DFT results

PBEsol gives NiAu2AgSn4 in P2/m, No. 10 an E_form of -0.19 eV/atom.
PET-OMat-S (machine-learned potential) gives Co3NiSn2 in Amm2, No. 38 (remark: without LO-TO splitting) a maximum zone-center phonon frequency (no LO-TO splitting) of 236 1/cm.
PBE predicts that Zr2NbN3 in Immm, No. 71 ((001) plane strained biaxially by -1.2%) has a unit-cell parameter a of 3.165 Å, a b-axis lattice constant of 4.476 Å, a c-axis length of 9.740 Å, a calculated density of 7.639 g/cm³, a nearest-neighbor distance averaged over all atoms of 2.237 Å and a distance from niobium to the closest atom in its first coordination shell of 2.238 Å.
PBE gives W2MoO9 in Cmmm, No. 65 a Debye temperature ΘD from the average sound velocity of 592.7 K.